Calculated properties

compound & symmetry & case & theory & remark & result \\
\hline
amorphous indium zinc oxide with an atomic In:Zn ratio of 5:1 & - & O atom (bonded to 4 In; 2.52 Å from the defect) at interstitial H (charge -1; as H on metal; nearest metals In at 2.0 Å, In at 2.0 Å, In at 2.7 Å, In at 3.1 Å and In at 3.2 Å) & r2SCAN meta-GGA & such values missed their lab check; a learned potential made the glass; usually not the lowest form at this charge; includes a lasting rearrangement of the glass & ¹⁷O quadrupolar coupling constant C_Q -2.26 MHz; quadrupolar asymmetry 0.83 \\
the gas-phase reaction SiH3OCH(CH3)2 → CH3C(CH3)O + SiH4 & - & - & optB88-vdW//PBE0-D3(BJ) & the same calculation in ωB97M-V missed its lab check on main-group barriers & activation enthalpy ΔH‡ at 298 K, one step 258.6 kJ/mol \\
an isolated pair of neutral Zr and Xe atoms & - & lowest electronic state found, head-on collision, by centre-of-mass energy & scalar-relativistic ωB97M-V & not checked against measurements & r$_{min}$ at 1 eV 2.552 Å; r$_{min}$ at 3 eV 2.265 Å; r$_{min}$ at 10 eV 1.934 Å; r$_{min}$ at 30 eV 1.621 Å; r$_{min}$ at 100 eV 1.280 Å; r$_{min}$ at 300 eV 0.978 Å \\
the reaction Ni(iPr-amd)2* + H* → Ni(iPr-amd)* + HiPr-amd* on Al/Ni-terminated NiAl(110) & - & HiPr-amd: N,N'-diisopropylacetamidine, iPr-amd: N,N'-diisopropylacetamidinate & rev-vdW-DF2 & this method missed its lab check; the saddle is only one stage's, and another may be higher; DFT didn't follow the whole path & activation barrier with respect to the separately adsorbed reactants 0.49 eV \\
tetragonal (P42/nmc) phase of Hf$_{0.5}$Zr$_{0.5}$O$_{2}$ doped with Gd on 6.25% of cation sites, with 1.56% of the O sites vacant for charge compensation & - & epitaxially strained to the (001) plane of the polar phase at +2% biaxial strain, in its own lowest-energy orientation, single Hf$_{15}$Zr$_{15}$Gd$_{2}$O$_{63}$ SQS & r²SCAN+rVV10 & the tetragonal cell is distorted, and is tetragonal only on average & mean Gd charge state from Bader partitioning, positive for electron loss 2.21 e; mean Hf charge state from Bader partitioning, positive for electron loss 2.71 e; mean Zr charge state from Bader partitioning, positive for electron loss 2.68 e; mean O charge state from Bader partitioning, positive for electron loss -1.35 e \\
surface vacancy in fcc Al(311) & - & ideal bulk termination & PBEsol + transition-state theory with r²SCAN vibrations & the same calculation in r2SCAN missed its lab check on pure metals' adatoms & log10[D$_{d}$ (cm²/s)] across [0-11] at T = 300 °C -7.0; log10 of the thickness–diffusivity product δD_s for surface diffusion perpendicular to [0-11] in cm³ s⁻¹ at 100 °C -21.9; log10 of the thickness–diffusivity product δD_s for surface diffusion perpendicular to [0-11] in cm³ s⁻¹ at 300 °C -17.1; log10 of the thickness–diffusivity product δD_s for surface diffusion perpendicular to [0-11] in cm³ s⁻¹ at 400 °C -15.7 \\
HN(CH$_{3}$)$_{2}$ adsorbate on the Si termination of hexagonal MoSi$_{2}$(10-11) & - & - & rev-vdW-DF2 & - & ΔZPE_ads 0.08 eV; adsorbate net charge from Bader charge analysis -0.03 e; ΔΦ upon adsorption (1 adsorbate per 1.07 nm²) -1.03 eV; ω$_{max}$ of the adsorbate (harmonic) 3143 cm⁻¹ \\
amorphous indium gallium oxide with an atomic In:Ga ratio of 2:1 & - & In atom (neighbours O at 2.06, 2.12, 2.16, 2.19 and 2.20 Å; nearest metal Ga at 2.90 Å; 4.35 Å from the defect) at an O vacancy (charge +1; the missing O was bonded to 2 In and 1 Ga; nearest metals Ga at 1.8 Å, In at 2.2 Å, In at 2.6 Å, In at 3.2 Å and In at 3.4 Å) & r2SCAN meta-GGA & a learned potential made the glass; it may ionize in a larger cell; this form is never the stable one in HSE06 & integrated s spin density within the atom's PAW sphere 0.005 electrons; α minus β p-electron population in the atom's PAW sphere 0.002 electrons; on-site d spin population (PAW sphere) 0.000 electrons \\
polar Pca2₁ phase of Hf$_{0.5}$Zr$_{0.5}$O$_{2}$ with 12.5 cat.% Bi and compensating vacancies on 3.12% of O sites & - & stress-free, one Hf$_{14}$Zr$_{14}$Bi$_{4}$O$_{62}$ SQS, homogeneous ferroelectric reversal, oxygen shifting across the cation planes via the Pbcm phase & DFT (PBEsol) & the same calculation in r2SCAN+rVV10 missed its lab check; real films switch at far lower fields & ideal coercive field from the steepest point of the switching energy profile, forward 16.6 MV/cm; backward intrinsic coercive field (maximum-slope estimate from the switching path) 14.6 MV/cm \\
amorphous indium gallium oxide with an atomic In:Ga ratio of 1:5 & - & Ga atom (bonded to 4 O at 1.81 to 1.88 Å) (the higher in coupling of 2 such), quenched sample no. 2, free of defects & LAK on r²SCAN geometries & such values missed their lab check; a learned potential made the glass & C_Q(⁷¹Ga) -13.0 MHz \\
nitrided SiO$_{2}$ on (001) silicon & - & Si atom (bonded to 4 O at 1.61 to 1.63 Å; bonded to the added O; 1.6 Å into the amorphous SiO2 from the interface) at an N dangling bond (backed by two Si) with O in place of the N (charge 0; 1.9 Å into the amorphous SiO2 from the interface) in a stack & r²SCAN ΔSCF on HSE06 geometries & atoms' shifts narrowly missed their lab check; one small model of the interface; the frozen core made Si's shifts 12% too large in test molecules; includes this model's interface dipole & ΔE$_{B}$(Si 2p) referenced to the mean E$_{B}$ inside the Si without the defect 3.90 eV \\
gas-phase dissociative electron attachment e⁻ + ZrCl3(acac) → ZrCl3⁻ + acac & - & acac: acetylacetonato & B2GP-PLYP-D3(BJ)//ωB97X-D3(BJ) & not checked against measurements; a ground state's spin is unsure; spin-contaminated & thermodynamic threshold (T = 0 K) 4.08 eV \\
isolated neutral V–Cs diatomic system & - & spin treatment: unrestricted, state: lowest found & scalar-relativistic PBE0 & unlike r2SCAN's & net number of unpaired electrons at 2 Å 4; net number of unpaired electrons at 2.6 Å 4; net number of unpaired electrons at 2.8 Å 4 \\
gaseous InCl2(NMe3)⁺ & - & singlet, cation of: dichloro(trimethylamine)indium & ωB97X-D3(BJ) & - & charge on the In atom from Hirshfeld population analysis (HPA) 0.76 e; Hirshfeld charge on each Cl atom -0.14 e; Hirshfeld charge on the trimethylamine ligand 0.51 e \\
gaseous SiBr(CH3)3 & - & - & ωB97X-D3(BJ) & - & permanent dipole moment 2.55 D \\
reaction Ti(N(CH3)2)2(NH2)(Cp)* + H* → Ti(N(CH3)2)(NH2)(Cp)* + HN(CH3)2* on N/Ti-terminated TiN(100) & - & - & optB88-vdW//rev-vdW-DF2 & this method puts whole depositions too far uphill & ΔE$_{r}$ (each adsorbed species calculated separately) -1.08 eV \\
the gas-phase dissociative electron attachment e⁻ + RuOBr → RuBr⁻ + O & - & - & PBE0-D3(BJ)//ωB97X-D3(BJ) & not checked against measurements; a ground state's spin is unsure & thermodynamic threshold (T = 0 K) 3.17 eV \\
aqueous cleavage of the Sb-O bond of Sb(OH)2-OSb(OH)2 (a cluster model of the native oxide of a III-V compound of Sb) by H2O2 (keeping its O-O bond) & - & with 3 extra explicit water molecules and 1 M etchant, via an associative route & PBE0-D3(BJ)/SMD//B3LYP-D4 & this method missed its lab check & free energy of activation ΔG$_{act}$ (25 °C, max. rise from reactants or any prior minimum) 60.6 kJ/mol; log10 of the Eyring rate constant per bond (s⁻¹) at 25 °C and 1 M etchant 2.2 \\
an isolated pair of neutral Ga and Ge atoms & - & lowest electronic state found & scalar-relativistic r²SCAN & - & energy separation of the two lowest-lying electronic configurations found at an internuclear distance of 0.25 Å 0.02 eV; energy separation of the two lowest-lying electronic configurations found at an internuclear distance of 0.3 Å 0.63 eV; energy separation of the two lowest-lying electronic configurations found at an internuclear distance of 0.35 Å 0.89 eV; energy separation of the two lowest-lying electronic configurations found at an internuclear distance of 0.45 Å 0.96 eV; energy separation of the two lowest-lying electronic configurations found at an internuclear distance of 0.9 Å 0.66 eV; energy separation of the two lowest-lying electronic configurations found at an internuclear distance of 1 Å 0.01 eV \\
fluorinated rutile-type GeO$_{2}$(110) with 5.6 F/nm² in on-top sites and 5.6 F/nm² in bridge sites & - & surface O atom (bonded to 3 Ge; 1.8 Å below the surface's top heavy atom; one of 12 alike) & HSE06 ΔSCF on r²SCAN+rVV10 geometries & its lab check passed, but had no case like this & E$_{B}$(O 1s) (E$_{vac}$ = 0, calibrated to one experimental line) 539.45 eV; O 1s core-level shift with respect to the substrate line 0.03 eV \\
GeClBr⁺ → Br⁺ + GeCl in the gas phase & - & - & ωB97M-V//ωB97X-D3(BJ) & not checked against measurements & ΔE$_{diss}$(0 K) 5.22 eV \\
monoclinic hafnia & P2$_{1}$/c & interstitial silver, overall spin moment 0 μB when the defect charge is +3, 1 μB when it is +2 & r2SCAN meta-GGA & this method missed its lab check & (3+/2+) CTL above the VBM 0.53 eV; (3+/2+) CTL below the CBM 4.05 eV \\
4H-SiC & P63mc & Te migration by the vacancy mechanism, path: the lowest for long-range travel within one plane, on Si's site, paired with a vacancy of Si, charge +1 & r2SCAN meta-GGA & a rival form or path lies close; the supercell may bias an open shell's anisotropy; not checked against measurements & lowest principal component of the activation elastic dipole tensor, transition state minus the orientation average of the ground state (positive if the crystal expands) 5.6 eV; intermediate principal value of the saddle-point elastic dipole tensor relative to the orientation-averaged ground state (positive = expansive) 14.3 eV; largest principal value of the saddle-point elastic dipole tensor relative to the orientationally averaged ground-state dipole tensor (positive for lattice expansion) 29.5 eV \\
amorphous In-Ga oxide (In:Ga = 3:1) & - & O atom (bonded to 2 In and 1 Ga; 3.15 Å from the defect) at an O vacancy (charge 0; the missing O was bonded to 2 In and 1 Ga; nearest metals Ga at 1.6 Å, In at 2.0 Å, In at 2.2 Å, Ga at 3.0 Å and In at 3.5 Å) & LAK on r²SCAN geometries & such values missed their lab check; a learned potential made the glass; the sign means little, as η is near 1 & ¹⁷O quadrupolar coupling constant C_Q 4.33 MHz \\
antipolar o-ZrO$_{2}$ (010) film (Pbca, freestanding, 8 cation layers thick) & - & indexed with a = 10.1 Å, b = 5.3 Å, c = 5.1 Å, no adsorbates & r²SCAN+rVV10 & not checked against measurements & surface excess stress parallel to the cell edge of length 5.08 Å (positive values indicate tension) -2.27 N/m; in-plane surface stress normal to the 5.08 Å lattice vector (positive = tensile) -4.36 N/m; surface shear stress magnitude along the 5.08 Å cell vector 0.00 N/m \\
amorphous La$_{2}$O$_{3}$ film on amorphous SiO$_{2}$ & - & Si atom (bonded to 4 O at 1.61 to 1.66 Å; 0.9 Å into the amorphous SiO2 from the interface) in a stack & HSE06 hybrid DFT & one small model of the interface & ground-state intrinsic atomic orbital (IAO) charge on the silicon atom 1.73 e \\
the gas-phase ion-pair formation e⁻ + SiMeF3 → SiMeF2⁺ + F⁻ + e⁻ & - & - & ωB97M-V//ωB97X-D3(BJ) & not checked against measurements & thermodynamic threshold (T = 0 K) 11.27 eV \\
gaseous PtO3⁺ & - & cation of: platinum trioxide & ωB97M-V//ωB97X-D3(BJ) & spin-contaminated & spin degeneracy of the electronic ground state 2 \\
wurtzite Al$_{0.67}$Sc$_{0.33}$N doped with 8.33% La on the cation sites & - & ε = +3% (biaxial), (0001) film, Al$_{28}$Sc$_{16}$La$_{4}$N$_{48}$ SQS supercell, collective wurtzite-to-wurtzite inversion via the layered-hexagonal geometry & r2SCAN meta-GGA & not checked against measurements & polarization reversal barrier 155.4 meV per formula unit; ΔE between final and initial polarization states, E$_{final}$ − E$_{initial}$, with dopants kept on their original sites 10.6 meV per formula unit; spontaneous polarization P$_{s}$ (half the switched charge along c) 85.8 μC/cm² \\
Al(C$_{2}$H$_{5}$)$_{2}$(acac) adsorbed on Al/Sc-terminated Al$_{3}$Sc(111) & - & acac: acetylacetonate & rev-vdW-DF2 & - & largest Al-O bond length inside the adsorbate 1.88 Å; largest C-O bond length inside the adsorbate 1.45 Å \\
post-reactive complex in the gas-phase reaction of TaF$_{5}$ with HI to give TaF$_{4}$I and HF & - & S = 0 & ωB97X-D3(BJ) & - & d(Ta–F) for the bond broken by the reaction 2.34 Å; Mayer bond order of the Ta–F bond broken in the reaction 0.26; d(H–I) for the bond broken by the reaction 2.54 Å; Mayer bond order of the H–I bond broken in the reaction 0.09; tantalum–iodine distance for the bond that the reaction forms 2.73 Å; bond order (Mayer) of the Ta–I bond formed on going from reactants to products 0.94 \\
rutile TiO$_{2}$ with 1 Al_Ti and 1 H_i per 8-f.u. cell & - & stress-free P1 structure, lowest-energy arrangement identified & DFT (PBEsol) & not checked against measurements & calculated band gap E$_{g}$ 2.1 eV \\